Simulation summary

| crystal | symmetry | system | functional | remark | result |
|---|---|---|---|---|---|
| Ca2B2SiO7 | P-421m | Sr substituting for Ca, 1 in 8 | HSE06 | - | calculated maximum bandgap in the neighbourhood of the Fermi energy 7.510 eV; calculated highest occupied to lowest unoccupied eigenvalue gap 7.510 eV |
| Ta3MoSi2 | Fmm2 | (110) surface, 6.5 Å film | r2SCAN | - | surface energy σ 2.6 J/m^2 |
| HfTiBi | Pnma | (001) surface, 9.1 Å film | PBEsol | - | surface energy σ 1.4 J/m^2 |
| ordered Hg0.5Zn0.5S (1 1 0) | Pmn21 | film thickness 10.6 Å | LDA | doubtful: it includes the strain energy of another functional's geometry | surface energy σ 0.7 J/m^2 |
| Al3AgTa2 (10-10) | P63/mmc | film thickness 9.0 Å | r2SCAN+SOC | - | work function φ 4.3 eV |
| LaCu2InGe | P4/nmm | - | PET-OMAD-S (machine-learned potential) | - | arithmetic mean of the Voigt and Reuss shear moduli 39.85 GPa; Hill Young's modulus E_H 103.0 GPa; second-order elastic constant C11 127.9 GPa; second-order elastic constant C12 59.93 GPa; second-order elastic constant C13 59.69 GPa; second-order elastic constant C33 129.8 GPa |
| SnH2F2 | P21 | freestanding sheet, 2-layer stack | HSE06+D3(BJ) | - | calculated band gap 5.0 eV |
| AlGaIn3Sb5 | Imm2 | neutral gallium antisite on the antimony site (GaSb) (site 3 of 5), cell size N_atoms = 30 | r2SCAN | - | mean outward displacement of first-shell atoms from the defect site -0.163 Å; maximum change in position of a host atom 0.194 Å |